Formula & Symmetry & Case & Theory & Remark & Result \\
\hline
In2GaAlN4 & Pm & +1% uniaxial strain along [001] & HSE06@PBE & - & theoretical electronic band gap 1.7 eV \\
SnCdSSe & R3m & on the lattice of SnGeSSe & WC & doubtful: the gap is so narrow that the bands may be crossed or inverted & theoretical electronic band gap 0.1 eV \\
Sr$_6$VMn$_3$O$_{14}$ & Amm2, #38 & - & r2SCAN meta-GGA & - & largest atomic spin magnetic moment 3.140 Bohr magnetons \\
RuAs4 & P21/c & +2% biaxial strain in the (100) plane, other dimensions held & DFT (PBE) & - & mean nearest-neighbour distance 2.486 Å; minimum first-shell distance around As 2.471 Å; distance from arsenic to the furthest atom in its first coordination sphere 2.646 Å \\
IrPt & Pm$\bar{3}$m, #221 & fixed CoPt cell & DFT (PBEsol) & - & density of states within about 0.2 eV of the Fermi energy 1.276 states/eV per atom \\
HfZrS2Se2 & Cm & +1.5% uniaxial strain along [001] & PET-MAD-S 1.6+D3(BJ) (machine-learned potential) & - & strain energy E$_s$ 1.917 meV/atom; applied uniaxial stress (σ > 0 for tension) 1.733 GPa \\
CSi$_2$ & P$\bar{3}$m1, #164 & - & DFT (PBEsol) & - & volume 13 Å3/atom \\
BaGa$_2$ZrO$_6$ & P4/mmm, #123 & - & DFT (PBEsol) & - & volume 11 Å3/atom \\